{"compound": "FeIr2Rh2", "space_group": "#8", "method": "r2SCAN meta-GGA", "remark": "not the ground state", "D_calc [g/cm³]": 15.66, "average nearest-neighbor distance ⟨d_NN⟩ [Å]": 2.661, "a-axis lattice constant [Å]": 8.471, "lattice parameter b [Å]": 3.818, "lattice constant c [Å]": 5.991, "conventional unit cell angle β [deg]": 135.0}